compound, space group, system, theory, remark, formation energy relative to that of off-center S on Ti's site [eV]
Si2 Ti1, Fddd, "S on Si's site near Si on Ti's site, lattice parameters ordered a < b < c", GGA-PBEsol, not checked against measurements, -0.38